Simulation summary

## amorphous Si2N2O with 1.7 NH2, 3.4 OH and 3.4 NH per nm², C atom (in CH3O3S, which has no bond to the surface; bonded to 3 H and S) of reacted MeSO3H (split into CH3O3S (with no bond to the surface) and H (on N)), coverage 0.85 per nm²
HSE06 ΔSCF on r2SCAN+rVV10 geometries results
remark: not checked against measurements; one small patch, and a learned potential made the glass; the surface is metastable, as it has a lower form; other products may be lower
ΔBE(C 1s) vs. C bonded to 3 H and S in CH3SO3H(g): -2.02 eV

## monoclinic zirconia (No. 14), Te_O defect, charge +1, spin 1/2, on the O site with 3 Zr at a mean 2.09 Å, about C1 symmetry, nucleus: Zr with 6 O at 2.04 to 2.31 Å and 1 Te at 2.71 Å, 2.71 Å from the atom with the most spin
PBEsol on HSE06 geometries results
remark: this charge is never the stable one
net unpaired spin inside the atomic Voronoi polyhedron: 0.119 electrons

## tantalum (No. 229), Ta-site Pd impurity at the screw dislocation (b = 1/2⟨111⟩), 1/2⟨111⟩ dislocation, line along ⟨111⟩, one defect every 8.5 Å along the dislocation
PBEsol results
d_NN(Pd) at the dislocation core: 2.80 Å
q_Löwdin(Pd) at the dislocation core: 0.39 e
separation between the most favourable binding site and the centre of the dislocation core: 5.8 Å
Voronoi excess volume of its most favourable core site before segregation: -0.3 %

## SiH₃N(CH₃)₂* → N(CH₃)₂* + SiH₃* on C54-TiSi₂(111) (Si-terminated) with 13.2 F/nm² preadsorbed, lateral cell area: 1.36 nm²
harmonic transition-state theory on rev-vdW-DF2 results
remark: this method missed its lab check on clean surfaces' barriers; the layer has a lower arrangement that the search missed; the barrier may be too high, as the path starts above the reactants' lowest state; the surface itself rearranges; counts from the reactant's rearranged layer; the top may be too high, as its layer is in a higher form than the reactant's; the search may have missed a lower arrangement of the layer; may include a further rebuilding of the surface; the layer is metastable; any barrier to entering the layer is left out; may be too fast, as any rise to the separated fragments isn't counted
common logarithm of the reaction probability per surface collision from the gas phase at 300 °C, layer blocking not included: -7.8

## amorphous InZnO_x (In/Zn = 1/3), Zn atom (bonded to 4 O; 2.36 Å from the defect) at interstitial H (charge -1; as a hydroxyl; nearest metals Zn at 2.2 Å, Zn at 2.4 Å, Zn at 2.5 Å, Zn at 2.5 Å and Zn at 2.6 Å)
r²SCAN results
remark: not checked against measurements; a learned potential made the glass; it may ionize in a larger cell; metals trap two of the electrons, and in HSE06 such forms are almost never as stable as charge +1; without the cell's charged background, about 0.2 eV higher per unit of positive charge; with the core hole its sign may differ
Zn 1s BE shift (initial state only) vs. mean Zn BE of the defect-free film: -0.09 eV
initial-state Zn 1s core-level binding energy shift relative to the same atom in the defect-free structure: 0.29 eV

## a-HfO₂ on a-InGaZn₄O₇, O atom (bonded to 1 H at 1.00 Å, 2 Zn at 2.04 to 2.05 Å and 1 In at 2.14 Å; bonded to the added H; 2.2 Å into the amorphous InGaZn4O7 from the interface) at an O vacancy with added 2 H (charge +4; 2.0 Å into the amorphous InGaZn4O7 from the interface) in a stack
HSE06 ΔSCF results
remark: atoms' shifts narrowly missed their lab check; one small model of the interface; includes a wider rearrangement of the stack; the passivant doesn't stay bonded at the defect
ΔE_B(O 1s) relative to the same atom in the defect-free system: 2.51 eV

## Ge(111), with one H on each top Ge atom, reaction Ge-H* + SiH3(NiPr2) → Ge-SiH3* + HNiPr2 (ligand exchange on a hydrogen-ended surface), 1.25 nm² cell
r2SCAN+rVV10 results
Si-Ge bond length of the newly formed bond in the product: 2.38 Å

## nickel monosilicide (No. 62), lanthanum diffusion by exchange with a vacancy, Si-site species + V_Si pair, cell setting with b < a < c
r²SCAN results
Q_B(La, TS) from Bader charge analysis: 1.31 e
transition-state lanthanum magnetic moment: 0 μ_B
defect relaxation volume in the saddle-point configuration: 13.1 Å3
closest La-Ni contact in the saddle-point configuration: 2.63 Å
closest La-Si contact in the saddle-point configuration: 2.82 Å

## zircon-type ZrSiO₄, Ni_Si defect
HSE06 results
closest nickel–oxygen distance, charge state +1: 1.68 Å
off-center displacement of Ni (charge state +1): 0.00 Å
closest nickel–oxygen distance, charge state 0: 1.73 Å
off-center displacement of Ni (charge state 0): 0.00 Å
closest nickel–oxygen distance, charge state -1: 1.79 Å
off-center displacement of Ni (charge state -1): 0.00 Å

## H₃PO₄-promoted aqueous-phase hydrolysis of the Si-N linkage in the SiF₃-N(CH₃)SiH₃ cluster representing SiCN, 1 M etchant, 3 more waters treated explicitly, associative channel
r2SCAN-D4/SMD//B3LYP-D4 results
remark: this method missed its lab check
Gibbs free energy of the reactant complex relative to the separated reactants at 25 °C: 21.9 kJ/mol
ΔG‡(TS1) vs. separated reactants (Si–O formation, 25 °C): 30.6 kJ/mol
ΔG for forming the first intermediate, an adduct, from the separate reactants at 25 °C: 10.6 kJ/mol
G(TS2, 2 H transfers) − G(separated reactants) at 25 °C: 23.1 kJ/mol
G(INT2, adduct) − G(separated reactants) at 25 °C: -22.2 kJ/mol
Gibbs energy of the third activated complex (Si-O bond forming) minus the summed Gibbs energies of the individual reactants at 25 °C: -1.3 kJ/mol

## bare monoclinic-phase HfO₂ (1̄11) substrate, C atom (bonded to 3 H and N; one of 6 alike) of intact adsorbed SiH(NMe2)3, θ = 0.76 nm⁻²
r2SCAN+rVV10 results
bonded C–H distance: 1.09 Å
bonded C–N distance: 1.48 Å
z coordinate relative to the highest non-hydrogen atom of the slab without adsorbate: 2.1 Å

## C (Fd-3m), La on C's site, neutral, 1 unpaired electron
HSE06 (partly with r2SCAN force constants) + T-matrix and Boltzmann transport results
remark: the same calculation in r2SCAN missed its lab check; leaves out scattering by the defect's spin or reorientation; rough, as its electronic state depends on the k-points; the force constants are rough
phonon thermal conductivity at 300 K and a defect density of 1 × 10¹⁷ cm⁻³: 2570 W/m·K
lattice thermal conductivity (LTC) with 1 × 10^18 defects/cm^3 at T = 300 K: 2330 W/m·K
lattice thermal conductivity at 300 K for a defect concentration of 1 × 10¹⁹ cm⁻³: 1410 W/m·K
κ_ph (T = 300 K, N_def = 1 × 10²⁰ cm⁻³): 394 W/m·K

## B diffusion along the Σ3 (110) twist grain boundary in bcc Mo
RPBE results
remark: the same calculation in r2SCAN missed its lab check
diffusion barrier of interstitial B along [11̄2]: 1.58 eV
diffusion barrier of interstitial B along [11̄1̄]: 1.82 eV

## amorphous InZnO_x (In/Zn = 5/1), O atom (bonded to 4 In; 2.61 Å from the defect) at interstitial H (charge +1; as a hydroxyl; nearest metals Zn at 2.4 Å, In at 2.6 Å, In at 2.7 Å, In at 3.0 Å and In at 3.1 Å)
LAK on r2SCAN geometries results
remark: such values missed their lab check; a learned potential made the glass
nuclear quadrupole coupling constant C_Q of ¹⁷O: 3.28 MHz

## Si–F bond cleavage in Si(OH)₃-F by OH⁻ in aqueous solution, microsolvated with 1 extra H2O, 1 mol·L⁻¹ etchant, associative (via adduct)
PBE0-D3(BJ)/SMD//B3LYP-D4 results
remark: this method missed its lab check; with so few waters the separated reactants lie too high, so the etchant seems too reactive
Gibbs free energy of the reactant complex relative to the separated reactants at 25 °C: -42.7 kJ/mol
G(TS1) − G(separated reactants) for Si–O bond formation with H transfer at 25 °C: 5.6 kJ/mol
Gibbs free energy of the intermediate (adduct) relative to the separated reactants at 25 °C: -43.8 kJ/mol
relative free energy of TS2 at 25 °C (Si-F cleavage, separated reactants taken as zero): -32.4 kJ/mol
product-complex free energy at 25 °C, referenced to the free reactants: -57.7 kJ/mol

## amorphous InGaZnO₄ with 6.9 OH/nm², band of the O-H stretch of weakly hydrogen-bonded OH bonded to two Zn (one mode per cell) at the reacting site after the step O-H* + HfCl4 → O-HfCl3* + HCl, A_cell = 1.2 nm²
rev-vdW-DF2 results
remark: not checked against measurements; one small patch, and a learned potential made the glass; the product may have lower forms
IR intensity per cell with the field normal to the surface: 61 km/mol

## polar orthorhombic (Pca21) ZrO₂ with Y on 9.38% of the cation sites and V on 9.38% of the cation sites, 0 GPa, one Zr₂₆Y₃V₃O₆₄ quasirandom supercell, spatially uniform +P to −P switching, cross-plane oxygen motion through Pbcm
r²SCAN results
remark: the same calculation in r2SCAN+rVV10 missed its lab check; the polar phase is strongly distorted; real films switch at far lower fields
intrinsic E_c from the steepest slope of the path (forward): 14.0 MV/cm
intrinsic switching field from the maximum slope of the energy path, backward: 10.0 MV/cm

## hexagonal lanthanum oxide, Cr_La defect, spin state with total moment 2 μB for defect charge +1 and 3 μB for defect charge 0
r2SCAN + one-dimensional multiphonon theory with HSE06 coupling results
remark: the host also self-traps holes; from an extrapolated curve; such values missed their lab check badly, and real capture can be far faster
hole trapping cross-section at 300 K, direct multiphonon mechanism, trap charge 0 before capture: 1.4e-18 cm²

## α-cristobalite SiO2(101) with 4.9 single silanols per nm², band of the symmetric Si-Cl stretch of Cl bonded to Si (one mode per cell) at the reacting site after the step O-SiMe3* + SiCl4 → O-SiCl3* + SiMe3Cl (earlier: SiMe3(NMe2) binds at O-H and loses NMe2 as HNMe2), 1.6 nm² cell
r2SCAN+rVV10 results
remark: the product may have lower forms
average length of the stretching bonds: 2.025 Å
longitudinal interatomic force constant (Cartesian IFC) of the bond: 15.7 eV/Å²

## amorphous InZnO_x (In/Zn = 2/1), In atom (with a share of the trapped electrons; neighbours O at 2.07, 2.40, 2.41 and 2.46 Å; nearest metal In at 3.00 Å; 1.59 Å from the defect) at an O vacancy (charge 0; the missing O was bonded to 3 In and 1 Zn; nearest metals In at 1.6 Å, In at 2.1 Å, In at 2.4 Å, Zn at 2.7 Å and In at 3.7 Å)
LAK on r2SCAN geometries results
remark: such values missed their lab check, which had only other elements; a learned potential made the glass; it may ionize in a larger cell
C_Q (e²qQ/h) of ¹¹⁵In: -435 MHz
electric field gradient asymmetry parameter: 0.11

## zinc-blende GaAs (F-43m), Si on As's site next to a vacancy of Ga, in its lowest form at each charge
HSE06 results
lowest eigenvalue of the elastic dipole tensor in charge state -2, with the Fermi level at the VBM (positive for lattice expansion): -13.1 eV
intermediate principal value of the elastic dipole tensor (positive = expansive) for charge state -2, Fermi level at the VBM: -2.6 eV
P_1 in the -2 charge state for E_F = E_v (elastic dipole principal values ordered P_1 ≥ P_2 ≥ P_3, positive for dilatation of the crystal): -2.6 eV

## antipolar orthorhombic (Pbca) HfO2 with Ti on 6.25% of the cation sites, clamped to the polar phase's (111) plane at -2% biaxial strain, in its own lowest orientation, one quasi-random Hf30Ti2O64 cell
r2SCAN+rVV10 results
remark: not checked against measurements
computed E_g (counting any defect levels): 3.5 eV

## purple plague (No. 225), freestanding 2.9-nm-thick (100)-oriented thin film, 19 atomic layers, symmetric Al termination
RPBE on rescaled r2SCAN geometries results
remark: this method missed its lab check on elements' work functions
work function Φ: 4.20 eV

## gas-phase dissociative ionization e⁻ + Cu(nacnac)(SMe2) → Cu(nacnac) + Me2S⁺ + 2 e⁻, nacnac: N,N'-dimethyl-2,4-pentanediiminato
ωB97M-V//ωB97X-D3(BJ) results
remark: not checked against measurements
thermodynamic threshold energy at 0 K: 9.50 eV

## beta-Ga2O3 (C2/m), Fe on Ga's site next to In on Ga's site, charge +1, spin 2, on the Ga site with 6 O at a mean 2.00 Å and the Ga site with 6 O at a mean 2.00 Å, about C1 symmetry, nucleus: O with 1 Fe at 1.82 Å, 1 Ga at 1.89 Å and 1 In at 2.17 Å, 1.82 Å from the atom with the most spin
HSE06 results
remark: the ground state is unsure
site-projected net spin of p character (PAW sphere): 0.018 electrons

## hafnon (hafnium silicate), P_Si–Al_Si complex, charge 0, atom: Al with 4 O at 1.72 to 1.73 Å, part of the defect
PBEsol ΔSCF on r2SCAN geometries results
remark: such values missed their lab check, which had only other elements
Al 2p core-level binding energy shift relative to substitutional Al on the Si site in charge state -1: 0.28 eV

## interstitial oxygen near the interface between amorphous Al₂O₃ and monolayer MoS₂, depth 2.1 Å in a-Al₂O₃ from interface 1, q = +2: 1 Al and 1 O neighbours, q = -2: 2 Al and 1 H neighbours
HISS results
remark: one site in one model; shallow levels aren't counted; includes a wider rearrangement of the stack; the defect moves or rebonds away from this site
energetically favored charge state with E_F at the top of the valence band of monolayer MoS₂: 2 e
stable charge state with the Fermi level at the conduction band minimum of monolayer MoS₂: -2 e

## the reaction Ir(MeCp)(cod)* → Ir(cyclo[C(CH2)CHCHCHCH])(cod)* + H* on Ir(211) precovered with 5.5 H per nm², 1.82 nm² cell, cod: 1,5-cyclooctadiene
r2SCAN+rVV10//rev-vdW-DF2 results
remark: the same calculation in rev-vdW-DF2 missed its lab check on clean surfaces' barriers; an adsorbate's ring lies on the surface, and has nearly left its metal; the barrier may be far too high, as the path may not begin at the reactant's lowest pose
transition-state energy relative to the adsorbed reactant: 0.68 eV

## amorphous GaF₃, reaction Ga* + 3 F* + 3 C2H6(g) → Ga vacancy + Ga(C2H5)3(g) + 3 HF(g) at a top Ga atom (originally bonded to 5 F), A = 1.39 nm² per surface cell
HSE06-D3(BJ)//r2SCAN+rVV10 results
remark: r2SCAN+rVV10 missed its lab check on which materials etch; one site of one small amorphous model
energy of the overall reaction per atom removed: 5.67 eV

## gas-phase dissociation TiH(iPr)3 → Ti(iPr)3 + H
PBE0-D3(BJ)//ωB97X-D3(BJ) results
remark: not checked against measurements
bond cleavage energy at 0 K: 2.72 eV

## GaSb (F-43m) with Si on 6.25% of the Ga sites (1.1×10²¹ cm⁻³), periodic array of neutral dopants, at the undoped r2SCAN+rVV10 lattice
r²SCAN results
remark: the same calculation in HSE06 missed its lab check
optical effective mass change with SOC relative to the value without SOC (undoped host, rigid bands, equal electron count): 2 %

## ordered Hf₀.₅Zr₀.₅O₂ (No. 7), Nᵢ defect, net magnetization 0 μB (q = +3), 1 μB (q = +2), metastable geometry for q = +3
HISS results
remark: other motions may carry the capture; such barriers missed their lab check, and real ones can be far lower
Marcus barrier height for electron trapping at the defect with charge +3: 1.87 eV